Calculations on an O vacancy near the interface of amorphous Al2O3 on monolayer WSe2 (2.5 Å into the amorphous Al2O3 from interface 2, at a site bonded to 3 Al, Fermi level at the VBM of monolayer WSe2, against O2 molecules) with r²SCAN+rVV10 (remark: one site in one model; not checked against measurements) yield an E_f (q = +1) of 6.56 eV and an E_f (q = 0) of 6.37 eV.